Simulation summary

amorphous InGaZnO4 of low density (5.24 g/cm³), Zn atom (bonded to 5 O at 1.97 to 2.27 Å), defect-free, quenched sample 2
functional: r2SCAN
remark: such values missed their lab check; a learned potential made the glass
nuclear quadrupole coupling constant C_Q of ⁶⁷Zn: 34.4 MHz
asymmetry parameter η of the electric field gradient tensor: 0.43